DFT-r2SCAN gives the nearest metal to an H on metal at an O vacancy holding two H (charge +2) in amorphous In-Zn-O with In:Zn = 1:1 (remark: such values missed their lab check, which had only other elements; a learned potential made the glass; some sites include a lasting rearrangement of the glass) an average magnitude of C_Q = e²qQ/h for ¹¹⁵In over 4 sites where the species is In of 155 MHz, a ¹¹⁵In quadrupole coupling e²qQ/h (C_Q), smallest magnitude among 4 sites occupied by In of 104 MHz, a ¹¹⁵In C_Q magnitude (max. of 4 In sites) of 193 MHz and a ¹¹⁵In NQCC (C_Q) magnitude scatter (1σ, N = 4 In sites) of 45 MHz.